Compound, Case, Functional, Remark, E_diss at 0 K [eV]
gas-phase dissociation Fe(allyl)2⁻ → Fe(allyl) + allyl⁻, -, ωB97M-V//ωB97X-D3(BJ), not checked against measurements; a ground state's spin is unsure, 3.13
gas-phase dissociation Mo(NtBu)2H2⁺ → Mo(NtBu)2H + H⁺, -, ωB97M-V//ωB97X-D3(BJ), not checked against measurements, 8.27
the gas-phase dissociation Si(CH2Ph)F3⁺ → SiF3⁺ + CH2Ph, -, ωB97M-V//ωB97X-D3(BJ), not checked against measurements, 4.07
gas-phase dissociation In(NHMe)⁻ → In + NHMe⁻, -, ωB97M-V//ωB97X-D3(BJ), not checked against measurements; more diffuse functions might bind the anion more, 2.34
the gas-phase dissociation SiF2(OMe)⁺ → SiF2 + OCH3⁺ (rearranged), -, ωB97M-V//ωB97X-D3(BJ), not checked against measurements, 2.03
cleavage of free AlH₂(NH₂)⁺ into AlH₂ and NH₂ with the charge remaining on AlH₂, -, ωB97M-V//ωB97X-D3(BJ), not checked against measurements, 2.21
gas-phase cleavage of InCl(OH₂)⁺ into InCl and H₂O with charge retention on H₂O, -, ωB97M-V//ωB97X-D3(BJ), not checked against measurements, 4.28
gas-phase dissociation SiF2(OEt)⁻ → SiF(OEt)⁻ + F, -, ωB97M-V//ωB97X-D3(BJ), not checked against measurements, 6.59
gas-phase dissociation ZnEtCl⁻ → ZnEt⁻ + Cl, -, ωB97M-V//ωB97X-D3(BJ), not checked against measurements, 4.08
gas-phase dissociation InCl3(NMe3)⁺ (in loosely held pieces) → InCl3 + NMe3⁺, -, ωB97M-V//ωB97X-D3(BJ), not checked against measurements, 0.36
gas-phase dissociation c-C4H2F6⁻ (much stretched) → C4HF6 (SMILES FC1(F)[CH]C(F)(F)C1(F)F) + H⁻, "parent molecule: 1,1,2,2,3,3-hexafluorocyclobutane", ωB97M-V//ωB97X-D3(BJ), not checked against measurements; the ion is at best metastable, 3.36
gas-phase dissociation Ir(EtCp)(C2H4)2⁻ → Ir(EtCp)(C2H4)⁻ + C2H4, -, ωB97M-V//ωB97X-D3(BJ), not checked against measurements; the ion is at best metastable, 0.61
reaction CH₃Cl⁺(g) → CH₃⁺(g) + Cl(g), -, ωB97M-V//ωB97X-D3(BJ), not checked against measurements, 2.21
the gas-phase dissociation Mo(allyl)(CO)⁺ → Mo(CO)⁺ + allyl, -, ωB97M-V//ωB97X-D3(BJ), not checked against measurements; a ground state's spin is unsure, 2.78
gas-phase dissociation Ir(Me-amd)(cod)⁺ → Ir(Me-amd)⁺ + cod, "Me-amd: N,N'-dimethylacetamidinato, cod: 1,5-cyclooctadiene", ωB97M-V//ωB97X-D3(BJ), not checked against measurements, 4.52
gas-phase dissociation NiCp2⁻ (rearranged) → NiCp⁻ + Cp, -, ωB97M-V//ωB97X-D3(BJ), not checked against measurements; a ground state's spin is unsure, 3.41
gas-phase dissociation SnMe(NH2)3⁺ → SnMe(NH2)2⁺ + NH2, -, ωB97M-V//ωB97X-D3(BJ), not checked against measurements, 1.22
gas-phase dissociation COF2⁻ → FCO⁻ (much stretched) + F, -, ωB97M-V//ωB97X-D3(BJ), not checked against measurements, 2.87
gas-phase dissociation MoO2(NMe2)2⁻ → MoO2(NMe2) + NMe2⁻, -, ωB97M-V//ωB97X-D3(BJ), not checked against measurements, 3.90
gas-phase dissociation PMe2(NHtBu)⁺ → PMe2 + NHtBu⁺ (rearranged), -, ωB97M-V//ωB97X-D3(BJ), not checked against measurements, 0.98
gas-phase dissociation Mo(OMe)4⁺ → Mo(OMe)3⁺ + OCH3, -, ωB97M-V//ωB97X-D3(BJ), not checked against measurements; a ground state's spin is unsure, 3.34
gas-phase dissociation SnMe2(iPr)⁺ → SnMe2 + iPr⁺, -, ωB97M-V//ωB97X-D3(BJ), not checked against measurements, 2.37
gas-phase reaction NiOF⁻ → NiF + O⁻, -, ωB97M-V//ωB97X-D3(BJ), "not checked against measurements; unsure, as CCSD(T) disagrees", 5.36
gas-phase dissociation C2H3Cl⁻ (in loosely held pieces) → CHCl + CH2⁻, parent molecule: chloroethylene, ωB97M-V//ωB97X-D3(BJ), not checked against measurements; a ground state's spin is unsure; the ion is at best metastable, 6.23
the gas-phase dissociation ZrO2⁻ → ZrO + O⁻, -, ωB97M-V//ωB97X-D3(BJ), not checked against measurements; a ground state's spin is unsure; spin-contaminated, 6.47
gas-phase elimination of the OH⁻ anion from SbO₂(OH)⁻ to leave SbO₂, -, ωB97M-V//ωB97X-D3(BJ), not checked against measurements, 4.04
reaction C₂HF⁺(g) → C₂H⁺(g) + F(g), parent molecule: fluoroacetylene, ωB97M-V//ωB97X-D3(BJ), not checked against measurements, 6.19
gas-phase dissociation Si(vinyl)Cl3⁺ → Si(vinyl)Cl2⁺ + Cl, -, ωB97M-V//ωB97X-D3(BJ), not checked against measurements, 1.70
cleavage of free TiF₂(NH₂)⁺ into TiF₂ and NH₂ with the charge remaining on TiF₂, -, ωB97M-V//ωB97X-D3(BJ), not checked against measurements, 3.70
unimolecular decomposition CHBr₂⁻ → Br + CHBr⁻ in vacuum, -, ωB97M-V//ωB97X-D3(BJ), not checked against measurements, 3.17
gas-phase reaction FeI₂(CO)₄⁻ → FeI₂(CO)₃⁻ + CO, -, ωB97M-V//ωB97X-D3(BJ), not checked against measurements, 0.27
loss of O⁺ from gas-phase RhO(OH)⁺ leaving neutral Rh(OH), -, ωB97M-V//ωB97X-D3(BJ), not checked against measurements, 8.23